First-principles data

MgSnO2 (space group P21/m), (010) surface, 3.5 Å film
functional: r2SCAN
valence band maximum below the vacuum level: 4.89 eV